compound & symmetry & case & method & remark & result \\
\hline
Cu₇Al & Fm-3m, cubic & - & r2SCAN, with independent particles & - & imaginary part of the film's refractive index at 365 nm 2.28; index of refraction of the film at 365 nm 1.89 \\
theta-aluminum(III) oxide(100) slab & - & - & r2SCAN+rVV10 & - & ionisation energy 7.12 eV \\
Hf₄N(221) slab & Cmce, orthorhombic & - & r2SCAN+rVV10 & - & E_surf 2.37 J/m2 \\
Cs3ErS3 & C2/m & - & r2SCAN+rVV10 & 4f moments left out & total magnetic moment per atom 0.00 Bohr magnetons per atom \\
RbCuBr₂ & Cmcm, orthorhombic & - & r2SCAN+rVV10 & - & total magnetic moment per atom 0.00 Bohr magnetons per atom \\
sodium lutetium sulfide (NaLuS₂) & R-3m, rhombohedral & - & HSE & - & E_f -2.01 eV atom⁻¹ \\
Sr4Ti3O10 & I4/mmm & - & r²SCAN & - & Debye sound velocity 4.90 km/s; maximum sound velocity over all directions 7.79 km/s; minimum acoustic velocity v_min over all propagation directions 4.21 km/s; acoustic impedance Z (polycrystal) 38.6 MRayl; Cahill–Watson–Pohl κL,min at room temperature 1.32 W/(m K) \\
Ca₂MgIrO₆ & P2₁/c, monoclinic & - & r²SCAN & - & total magnetic moment per atom 0.00 Bohr magnetons per atom \\
Zr4N & P2/m & spin-orbit: if heavy & phonons alone in r2SCAN, at 300 K & - & phonon-limited electrical resistivity at room temperature (r2SCAN, including any spin-orbit correction) 75.81 μΩ·cm; electron MFP at room temperature (r²SCAN, incl. SOC correction if any) 3.5 nm \\
ZnMoN₂ & P6₃/mmc, hexagonal & - & r²SCAN & - & largest eigenvalue of κ_lat (r2SCAN, phonon BTE, T = 300 K) 18.31 W/(m K); r2SCAN lattice thermal conductivity for 50 nm grains normalized to the bulk value at room temperature 73 % \\
Pb₂OSe(102) slab & P4/nmm, tetragonal & - & r²SCAN & perhaps lowered by a distortion & E_surf 0.16 J/m2 \\
V₃Cr₂B₆(101) slab & Cmmm, orthorhombic & nonmagnetic calculation & GGA-PBEsol & - & E_surf 3.34 J/m2 \\
SrCa3O4 & C2/m & temperature: 300 & r²SCAN & - & largest eigenvalue of κ_lat (r2SCAN, phonon BTE, T = 300 K) 9.83 W/(m K); mean κ_lat at room temperature with no phonon–isotope scattering (r2SCAN phonon BTE) 7.89 W/(m K); four-phonon scattering fraction for heat-carrying modes at room temperature from the Boltzmann transport equation with r2SCAN 7.2 %; phonon mean free path at 50% cumulative lattice thermal conductivity at room temperature (BTE, r2SCAN) 33.0 nm; lattice contribution to the thermal conductivity along a at room temperature (Boltzmann transport, r2SCAN functional) 7.27 W/(m K); b-axis lattice thermal conductivity at room temperature from the Boltzmann transport equation with r2SCAN 9.83 W/(m K) \\
Mo₁₂Co₁₇ & R3m, rhombohedral & - & r²SCAN & the magnetic order is undecided & maximum local moment m_max 2.15 μB; saturation magnetisation μ_0M_s 0.62 T; Fermi-level spin polarization magnitude 46 %; E(lowest non-FM order) − E(FM) -11 meV per magnetic atom \\
NbP & I41md & - & time-dependent r2SCAN & - & energy of the dominant peak in the electron energy-loss spectrum from time-dependent DFT 21.8 eV \\
AlSiSe₃ & P-31m, trigonal & temperature: 300, grain: 20 & Boltzmann equation in PET-MAD, on a structure that the potential relaxed and DFT didn't & - & direction-averaged lattice thermal conductivity at room temperature from the phonon BTE with a machine-learning interatomic potential 6.89 W/(m K); maximum directional lattice thermal conductivity κ_lat at room temperature (BTE with MLIP force constants) 9.71 W/(m K); smallest principal value of the MLIP-based BTE lattice thermal conductivity tensor at room temperature 1.25 W/(m K); κL anisotropy (max/min) at room temperature from the phonon BTE with an ML potential 7.76; average isotopically pure lattice thermal conductivity at room temperature (BTE, machine-learning potential) 7.05 W/(m K); average phonon linewidth-to-frequency ratio at room temperature from the Boltzmann transport equation with a machine-learned interatomic potential 2.08 % \\
rubidium manganese tribromide (RbMnBr₃) & P6₃cm, hexagonal & - & r2SCAN+U+rVV10 & - & bulk modulus 19 GPa \\
ZrGe2O6 & P-31m & - & Boltzmann equation in r2SCAN & - & r2SCAN BTE coherent share of κ_lat at room temperature 2.55 %; lattice thermal conductivity anisotropy ratio κ_max/κ_min at room temperature (BTE, r2SCAN) 1.11; minimum over directions of the lattice thermal conductivity κl at room temperature from r2SCAN Boltzmann transport 15.95 W/(m K); average frequency-normalised phonon linewidth at room temperature (Boltzmann transport, r2SCAN) 1.20 %; average lattice thermal conductivity at room temperature (r2SCAN) 17.2 W/(m K) \\
LuMoO₄ & P-1, triclinic & - & r²SCAN & - & D_calc 7.37 g/cm³; energy relative to the most stable decomposition products 70 meV atom⁻¹; atomization energy per atom 6.35 eV atom⁻¹ \\
KAs & P2₁2₁2₁, orthorhombic & - & perturbation theory (r2SCAN) & - & electronic dielectric constant supplied to AMSET 6.5 \\
trilithium antimonide (Li₃Sb) & P6₃/mmc, hexagonal & - & AMSET without the carriers' screening of phonons (r2SCAN's bands fitted to HSE06's, with spin-orbit coupling) & - & electron mobility at 600 K (AMSET) 66 cm² V⁻¹ s⁻¹; n-type PF_max at 600 K calculated with AMSET 10.3 μW/(cm K²); AMSET thermopower at n = 10¹⁹ cm⁻³ and T = 600 K -276 μV/K; peak dimensionless figure of merit for electron carriers at 600 K with an assumed phonon thermal conductivity κph 0.43; electron mobility μe at 600 K along the second-highest-mobility axis (AMSET) 59 cm² V⁻¹ s⁻¹; electron POP scattering rate at 600 K (undoped crystal) 95.0 per ps \\
delafossite CuGaO2 & R-3m & - & Boltzmann equation in r2SCAN+U & - & wave-like tunneling fraction of the lattice thermal conductivity at room temperature from the Boltzmann transport equation with r2SCAN+U 1.00 %; mean fractional linewidth ⟨Γ/ω⟩ at room temperature from the r2SCAN+U phonon Boltzmann equation 1.90 % \\
Pb₃CdSe₄ & R-3m, rhombohedral & temperature: 600, bands: hse06, doping: 19 & Boltzmann transport at a constant relaxation time (r2SCAN's bands fitted to HSE06's, with spin-orbit coupling) & - & Seebeck coefficient at 600 K and a hole concentration of 10¹⁹ cm⁻³ in the constant relaxation time approximation 192 μV/K; hole conductivity effective mass at 600 K and a carrier concentration of 10¹⁹ cm⁻³ 0.24 mₑ; Fermi surface complexity factor at a hole concentration of 10¹⁹ cm⁻³ and 600 K 0.8; power factor S²σ at optimal hole doping at 600 K for a relaxation time of 10 fs 5.4 μW/(cm K²); maximum p-type power factor along the best axis at 600 K (τ = 10 fs) 19.5 μW/(cm K²); best-to-worst-axis S²σ ratio at 600 K, at the hole concentration that maximizes the best-axis S²σ 1.3 \\
Nd₃Rh₇Sb₄ & C2/m, monoclinic & - & r²SCAN & 4f moments left out & total magnetic moment per atom 0.00 Bohr magnetons per atom \\
BiAl₂S₄ & P4/nnc, tetragonal & - & r2SCAN+rVV10 & - & largest eigenvalue of κ_lat (r2SCAN, phonon BTE, T = 300 K) 8.82 W/(m K) \\
La₄Ga₂O₉ & P2₁/c, monoclinic & - & r2SCANh & - & computed minimum direct band gap 5.15 eV; D_calc 5.71 g/cm³; energy relative to the most stable decomposition products -4 meV atom⁻¹ \\
HfZrSb & P4/nmm, tetragonal & - & r2SCAN, from the Fermi surface & - & average plasma frequency ωp 3.89 eV \\
TiFe₂B₄(114) slab & Immm, orthorhombic & - & r²SCAN & - & E_surf 2.62 J/m2 \\
A15 Ti3Ir & Pm-3n & - & r²SCAN & - & width of the spectral range with hyperbolic behavior 0.00 eV; chroma √(a*² + b*²) 9; color coordinate L* 84; a* value -1; b* value 9; smallest principal value of ħω_p 3.26 eV \\
Bi5O2S5 & C2/m & - & r²SCAN & - & width of the spectral range with hyperbolic behavior 0.00 eV; chroma √(a*² + b*²) 5; color coordinate L* 69.3; a* value -1; b* value -5; smallest principal value of ħω_p 1.48 eV \\
chalcopyrite zinc silicon diarsenide & - & - & r2SCAN+rVV10 with independent particles and HSE06's gap, where absorption reaches 1 per μm & 0.51 eV above the gap & E(α = 1 μm⁻¹) 2.26 eV \\
ScV₂O₆ & P2₁, monoclinic & temperature: 300, grain: 20 & Boltzmann equation in r2SCAN+U & without scattering by spins & directionally averaged κL at room temperature (BTE, r2SCAN+U) 4.18 W/(m K); smallest principal value of the lattice thermal conductivity tensor at room temperature from the Boltzmann transport equation with r²SCAN+U 3.52 W/(m K); lattice thermal conductivity anisotropy κ_max/κ_min at room temperature (r2SCAN+U, BTE) 1.49; average lattice thermal conductivity at room temperature for a grain size of 20 nm (r2SCAN+U) 2.73 W/(m K) \\